According to r²SCAN+D4, BiLi5I4 in C2/m has a magnetization M of 0.0 μB per atom.

At the r²SCAN+rVV10 level, orthorhombic BiSbSe3 in Pnma shows a magnetization M of 0.0 μB per atom.